{"compound": "Ag1 Ga1 La4 O1", "space_group": "Cmcm, No. 63", "method": "DFT-r2SCAN", "gallium 4s occupation number per atom": 1.2, "barycentre of the filled part of the Ga 4s band referenced to the Fermi energy [eV]": -5.73, "gallium 4p occupation number per atom": 2.3, "barycentre of the filled part of the Ga 4p band referenced to the Fermi energy [eV]": -1.14, "oxygen 2p occupation number per atom": 4.7, "barycentre of the filled part of the O 2p band referenced to the Fermi energy [eV]": -5.15}
{"compound": "ZnMnGa4Se8", "space_group": "C2", "method": "r²SCAN+rVV10", "ΔHf [eV/atom]": -0.8}
{"compound": "Al3 Au1 Sr2 Zn4", "space_group": "P-4m2, No. 115", "method": "DFT-r2SCAN", "CIE 1976 lightness": 84, "CIELAB a*": -2, "b*": 10, "chroma C*": 11}
{"compound": "Co6 Pd1 Sc12", "space_group": "Im-3, No. 204", "method": "DFT-r2SCAN", "ΔHf [eV/atom]": -0.2}
{"compound": "Ba1 H2 Ni3 O10 V2", "space_group": "R-3m, No. 166", "method": "DFT-HSE06", "calculated energy gap [eV]": 3.8}
{"compound": "CsIn5S8", "space_group": "C2/m", "method": "DFT-r2SCAN", "linear pressure coefficient of Eg [meV/GPa]": 63.1, "calculated band gap volume deformation potential [eV]": -2.78, "calculated logarithmic volume derivative of the minimum direct bandgap [eV]": -3.65, "B [GPa]": 44.1}
{"compound": "YAgSeS", "space_group": "Cmm2", "method": "r²SCAN shifted to the HSE06 gap", "long-wavelength limit of the optical refractive index n∞": 2.66, "high-frequency relative permittivity": 7.09, "refractive index at a wavelength of 589 nm": 2.93, "long-wavelength refractive-index anisotropy": 0.089, "optical anisotropy Δn (589 nm)": 0.062, "direct absorption onset at α = 1 μm⁻¹ [eV]": 2.49}
{"compound": "Ba3Zn2Ge2", "space_group": "C2/m", "method": "DFT-r2SCAN", "interband contribution to ε2 at 3 eV": 12, "interband contribution to ε2 at 5 eV": 5.8}
{"compound": "Ir1 La4 P1 S2", "space_group": "P2/m, No. 10", "method": "r²SCAN+rVV10", "volume [A^3/atom]": 26}
{"compound": "Na2LiAsS4", "space_group": "I-42m", "method": "DFT-r2SCAN", "volume [A^3/atom]": 21}
{"compound": "Pd1 Se3 Sr1 Y1", "space_group": "Cmcm, No. 63", "method": "DFT-r2SCAN", "CIE 1976 lightness": 55, "CIELAB a*": 0.00, "b*": -6, "chroma C*": 6}
{"compound": "S3 Sn1 V1", "space_group": "Pnma, No. 62", "method": "r²SCAN+rVV10", "minimum V–S interatomic distance [Å]": 2.28, "minimum Sn–S interatomic distance [Å]": 2.55}
{"compound": "Sc3Ir2CuAl3", "space_group": "P-62m", "system": "193Ir Mössbauer spectrum", "method": "DFT-r2SCAN", "Ir Mössbauer isomer shift with respect to iridium metal [mm/s]": 1.90}
{"compound": "Ca1 Te4 Y2", "space_group": "Imma, No. 74", "method": "r²SCAN+rVV10", "ΔE(VB1–VB2) [eV]": 0.01}
{"compound": "Rh2 Sb1 Y5", "space_group": "I4/mcm, No. 140", "method": "DFT-r2SCAN", "ωp [eV]": 2.25, "Fermi velocity vF (rms) [×10⁵ m/s]": 2.42, "resistivity–mean free path product (ρλ) [×10⁻¹⁶ Ω m²]": 25.4, "smallest intraband plasma frequency [eV]": 2.19, "ħω_p (max) [eV]": 2.34, "ρλ product along the best axis [×10⁻¹⁶ Ω m²]": 24.3}
{"compound": "Na2NpGeO6", "space_group": "P42/m", "method": "r²SCAN+U", "magnetization [T]": 0.084}